Calculated properties

Q: What does a mean-field microkinetic model on r2SCAN+rVV10//rev-vdW-DF2 (worse than guessing on published processes) give for the WF6/SiH4 thermal ALD process for W on W(110) (doses: 10 Pa for 2 s then 100 Pa for 10 s, with 5 s purges) (remark: this model missed its lab check; some by-products' volatility is assumed; self-limited growth)?
A: The net W growth per cycle (200 °C) is 11 atoms/nm², the net W growth per cycle (300 °C) is 11 atoms/nm² and the net W growth per cycle (400 °C) is 11 atoms/nm².